r²SCAN+rVV10//rev-vdW-DF2 gives the transfer of one hydrogen atom from CH3CH2OH* to the surface, leaving CH3CH2O*, on Ru(0001) initially covered with 1.9 EtCp groups/nm² (surface cell area 1.59 nm²) (remark: not checked against measurements) a reaction energy (each species adsorbed separately) of -0.79 eV. optB88-vdW//rev-vdW-DF2 predicts that the bond-breaking step SiCH3* → CH3* + Si* on carbon-precovered molybdenum (110), 12.5 C nm⁻² (surface cell area 1.12 nm²) (remark: not checked against measurements; the surface itself rearranges; the layer rearranges into a lower form than its reference; an adsorbed state may be short-lived; the layer has a lower arrangement that the search missed; may include a further rebuilding of the surface) has a reaction energy (each species adsorbed separately) of -0.57 eV.